Simulation summary

Calculations on SrCaWO$_{5}$ in No. 1 with DFT (r2SCAN) yield a mean Sr–neighbor distance (5 nearest neighbors) of 2.459 Å.